- InGaZnO₄ in the amorphous state, O atom (neighbours Ga at 1.86 Å (which has 4 O), Zn at 1.99 Å (4 O), In at 2.14 Å (6 O); 2.71 Å from the defect) at an O vacancy (charge 0; the missing O was bonded to 3 In and 1 Zn; nearest metals In at 1.5 Å, In at 2.0 Å, In at 2.4 Å, Zn at 2.5 Å and Zn at 3.1 Å): HSE06 on r2SCAN geometries (remark: such values missed their lab check; a learned potential made the glass) ¹⁷O quadrupolar coupling constant C_Q 3.80 MHz, EFG asymmetry parameter η 0.59